Al2 Ga1 N3 (P31m) by r2SCAN => unit-cell edge length a 5.424 angstrom, cell length c 5.058 angstrom, mass density 4.271 g/cm3, avg. NN distance r_NN 1.896 angstrom, minimum nearest-neighbour distance 1.873 angstrom
CuIn4AlSe8 (P-42m), S substituting for Se (next to 1 Al and 2 In), 6.25% S by HSE06 => unit-cell edge length a 5.831 angstrom, cell length c 11.33 angstrom, average of the 3 shortest interatomic distances from the doping site 2.464 angstrom, ΔV/V (per-atom volumes) -0.717 %
D019 Ti3In (P63/mmc), Au substituting for In, 1 in 6 by r2SCAN => unit-cell edge length a 5.858 angstrom, cell length c 4.784 angstrom, average of the 12 shortest interatomic distances from the doping site 2.913 angstrom, ΔV/V (per-atom volumes) -1.154 %
Hf1 Se1 Te1 (Cm) by r²SCAN+D3(BJ) => unit-cell edge length a 14.66 angstrom, length of lattice vector b 3.862 angstrom, cell length c 9.528 angstrom, mass density 7.497 g/cm3, avg. NN distance r_NN 2.727 angstrom, conventional unit-cell parameter β 108.4 deg
La3Bi2Se, (10-10) film, about 12 Å thick (on the ordered crystal's own axes) by PBEsol => unit-cell edge length a 4.521 angstrom, length of lattice vector b 11.01 angstrom, avg. NN distance r_NN 3.058 angstrom, separation of the outermost nuclei along the surface normal 10.61 angstrom
Cr1 Fr1 Se2 (R-3m) by r2SCAN => unit-cell edge length a 3.924 angstrom, cell length c 24.52 angstrom, mass density 6.595 g/cm3, avg. NN distance r_NN 2.857 angstrom, minimum nearest-neighbour distance 2.613 angstrom
alpha-rhombohedral boron, Mn substitutional (6-fold site), 1 in every 48 substituted by r2SCAN => unit-cell edge length a 4.841 angstrom, cell length c 12.71 angstrom, average of the 6 shortest interatomic distances from the doping site 2.081 angstrom, ΔV/V (per-atom volumes) 0.381 %
stannite Cu2HgGeS4, Se on the Cu site, 1 in every 8 substituted by PBEsol => unit-cell edge length a 5.490 angstrom, cell length c 10.53 angstrom, ΔV/V (per-atom volumes) 1.877 %